DFT results

Crystal, Space group, System, Functional, Remark, Result
the aqueous cleavage of the Si-Si bond of SiF3-SiH2CH3 (a cluster model of carbon-doped silicon) by F⁻, -, "3 further explicit waters, etchant at 1 mol/L, associative path", ωB97M-V/C-PCM//B3LYP-D4, this method missed its lab check; the change with temperature is unreliable, log10 of the per-bond transition state theory rate in s⁻¹ at 80 °C in 1 M etchant -1.2
bixbyite In2O3, Ia-3, "Na-on-In substitution (Na_In), In position of site symmetry C2, defect charge -2", PBEsol, -, d_Na–O (2 nearest O) 2.24 Å; Na–O bond-stretching stiffness for each of the 2 O atoms closest to Na 2.2 eV/Å²; Na–O distance (3rd to 4th nearest O atoms) 2.36 Å; spring constant for stretching between sodium and the 3rd to 4th closest oxygen atoms 1.0 eV/Å²; sodium–oxygen separation for the 5th to 6th closest neighbouring oxygen atoms 2.40 Å; k_stretch(Na–O) for the 5th–6th nearest O 0.7 eV/Å²
"cleavage of the Si–C bond in Si(OH)3-CH3, a molecular model of low-k organosilicate glass, by aqueous HF", -, "no further explicit waters, etchant at 1 mol/L, an alternative to the lowest path found, direct path with no adduct", ωB97M-V/SMD//B3LYP-D4, this method missed its lab check, largest free energy barrier at 25 °C measured from the reactants or any preceding minimum 167.8 kJ mol⁻¹
isolated Rh(ads) at step B (triangular microfacet) of Zn(0001), -, -, transition-state theory on r2SCAN+rVV10, "this method missed its lab check on barriers; probably depends on the cell's size; the prefactor is assumed, and may be tenfold off", terrace hopping rate per path at 25 °C 2.6e-06 s⁻¹; terrace hopping rate per path at 100 °C 0.016 s⁻¹; terrace hopping rate per path at 250 °C 370 s⁻¹; terrace hopping rate per path at 400 °C 100000 s⁻¹
alpha-cristobalite SiO2 (101) surface carrying 4.9 × 10¹⁴ single silanols/cm², -, "band of the torsion of OH bonded to Si (one mode per cell) at the reacting site before the step Hf-O-H* + SiCl4 → Hf-O-SiCl3* + HCl (earlier: HfCl4 binds at O-H and loses Cl as HCl, then H2O replaces the grafted group's Cl with OH, releasing HCl (three times)), 1.6 nm² supercell", r2SCAN+rVV10, such values missed their lab check in r2SCAN+rVV10, ν̃_harm 813 cm^-1
InAl3P4, P-43m, "interstitial Mn (Mn_i), alloy with an ordered atomic arrangement", r2SCAN, -, "Q_Bader(Mn), q = +2 0.91 e; Q_Bader(Mn), q = +1 0.73 e; Q_Bader(Mn), q = 0 0.51 e"
Ti5Si3, P6_3/mcm, "C interstitial migration, C at the maximum of the energy profile for [001] diffusion, neighboring 3 Ti", r2SCAN, -, lower vibrational energy ħω of C perpendicular to the migration path (host atoms fixed) 74 meV; higher vibrational energy ħω of C perpendicular to the migration path (host atoms fixed) 74 meV
amorphous In-Ga oxide (In:Ga = 1:1), -, "O atom (neighbours In at 2.05 Å (which has 4 O), In at 2.16 Å (5 O), In at 2.31 Å (6 O), In at 2.35 Å (6 O); 2.18 Å from the defect) at an O vacancy (charge +2; the missing O was bonded to 3 In and 1 Ga; nearest metals In at 2.4 Å, In at 2.4 Å, Ga at 2.5 Å, In at 2.6 Å and Ga at 3.1 Å)", LAK with a full core hole on r2SCAN geometries, such values missed their lab check; a learned potential made the glass; includes a lasting rearrangement of the glass, shift in the O K-edge absorption threshold with respect to the same atom without the defect 0.15 eV; defect-induced shift of the same atom's O K-edge absorption centroid -0.50 eV
Si–Ge bond cleavage in SiH3-GeH3 (a cluster model of SiGe) by aqueous F⁻ in the presence of NH4⁺, -, "3 extra explicit H2O, [preassociated etchant] = 1 M, associative mechanism", PBE0-D3(BJ)/SMD//B3LYP-D4, this method missed its lab check, "free energy of the pre-reaction complex with respect to the isolated reactants at 25 °C 29.3 kJ mol⁻¹; Gibbs free energy of the first transition state (Si-F bond formation) relative to the separated reactants at 25 °C 67.2 kJ mol⁻¹; relative free energy ΔG of the adduct IM1 at 25 °C (separated reactants taken as zero) 48.9 kJ mol⁻¹; Gibbs energy of the 2nd intermediate with respect to the infinitely separated reactants at 25 °C (bond ruptured, new group attached to the centre) 69.7 kJ mol⁻¹; G(Int3) − G(separated reactants) at 25 °C (Int3: bond cleaved, new group on the centre) 74.8 kJ mol⁻¹; G_rel of the 4th TS (H transfer, 25 °C, zero at separated reactants) 80.2 kJ mol⁻¹"
amorphous InGaZnO4 with 6.9 OH per nm², -, "band of the O-H stretch of hydrogen-bonded OH bonded to two Zn (one mode per cell) at the reacting site after the step O-H* + AlMe3 → O-AlMe2* + CH4, 1.2 nm² cell", r2SCAN+rVV10, "such values missed their lab check in r2SCAN+rVV10; one small patch, and a learned potential made the glass; the product may have lower forms", ν̃_harm 3583 cm^-1; harmonic frequency of the deuterated isotopologue (D replacing H) 2609 cm^-1
amorphous indium zinc oxide with an atomic In:Zn ratio of 5:1, -, "H atom (of a hydroxyl; nearest O at 0.981 and 1.88 Å; its O has In at 2.16 Å (which has 6 O), In at 2.25 Å (5 O)) at interstitial H (charge +1; as a hydroxyl; nearest metals In at 2.6 Å, In at 2.6 Å, In at 2.6 Å, In at 2.8 Å and In at 3.4 Å)", LAK on r2SCAN geometries, "such values missed their lab check, which had only other elements; a learned potential made the glass", ²H QCC (C_Q) 0.246 MHz; quadrupolar asymmetry 0.07
amorphous In-Zn oxide (In:Zn = 1:2), -, "O atom (bonded to 1 In and 3 Zn; 3.29 Å from the defect) at an O vacancy with one H 2.9 Å away (charge -1; as H on metal; the missing O was bonded to 4 Zn; the metals nearest to the vacant site are Zn at 1.5 Å, Zn at 1.6 Å, Zn at 1.8 Å, Zn at 2.3 Å and Zn at 3.2 Å)", LAK on r2SCAN geometries, "such values missed their lab check; a learned potential made the glass; it may ionize in a larger cell; metals trap two of the electrons, and in HSE06 such forms are almost never as stable as charge +1", ¹⁷O quadrupolar coupling constant C_Q 3.12 MHz
wurtzite AlN, -, "S-on-N substitution adjacent to a Zn-on-Al substitution (S_N–Zn_Al), charge +1, spin 1/2, about Cs symmetry, nucleus: Al with 4 N at 1.89 to 1.91 Å, 1.91 Å from the atom with the most spin", HSE06, -, ²⁷Al nuclear quadrupole coupling constant (NQCC) 3.55 MHz; η_EFG 0.32; net spin within the atom's Voronoi cell -0.004 electrons; s-projected spin magnetization within the atom's PAW sphere -0.002 electrons; p-orbital spin population in the atom's PAW sphere -0.005 electrons; d-projected spin magnetization within the atom's PAW sphere 0.002 electrons
GaAl7N8, Cm, "Sr-on-Ga substitution (Sr_Ga), alloy with an ordered atomic arrangement", DD-RSH-CAM, a lower state may be missing; this method missed its lab check on levels, "zero-phonon transition energy for electron capture by the q = 0 defect 3.97 eV; Franck–Condon shift for electron capture at charge 0 0.87 eV; mean phonon energy E_ph for capture of an electron by the 0 charge state 72 meV; Huang–Rhys factor S (lower bound, electron capture, q = 0) 12.1; classical activation energy for non-radiative electron capture by a centre of charge 0 2.75 eV; emission peak energy for radiative electron capture in charge state 0 3.10 eV"
reaction Zr(N(CH3)2)3* → Zr(N(CH3)2)2* + N(CH3)2* on Al-terminated D023-ZrAl3(110), -, -, rev-vdW-DF2, this method missed its lab check, barrier height from the adsorbed reactant to the transition state 0.94 eV
CH3CHOH on the hfac-covered Ru(0001) surface (1.3 hfac nm⁻²), -, "1.59 nm² cell, hfac: hexafluoroacetylacetonate", rev-vdW-DF2, this method missed its lab check on clean surfaces, "formation energy relative to CH4(g), H2O(g) and H2(g) 1.00 eV"